Calculations on Cu5As2 [R-3m] with GGA-PBEsol yield a formation energy of 0.08 eV per atom.
Calculations on a (10-10)-oriented surface of PrPtSn [P-62m] with r2SCAN meta-GGA yield a surface energy of 1.19 J/m².
With r2SCAN meta-GGA, we obtain for Ca4La6IrPd39Al10 [Pmm2] a bulk modulus of 126 GPa.
With GGA-PBEsol, we obtain for Y4GaZrS4 [I4/m] a formation energy of -1.77 eV per atom.
Calculations on SnH6C2P2O6 [R-3] with r2SCAN+rVV10 yield a bulk modulus of 15 GPa.
Calculations on the (100) surface of RhIrP [Fm-3m] with r2SCAN meta-GGA yield a surface energy of 1.99 J/m².
Calculations on a (10-17)-oriented surface of RbDySe2 [R-3m] with r2SCAN+rVV10 yield a surface energy of 0.53 J/m².
Calculations on Sc4Zr3Ta4C8 [C2/m] with the RPA on the rivals' mixture (on r2SCAN's orbitals) yield an energy above the rivals' mixture by the RPA of 102 meV per atom.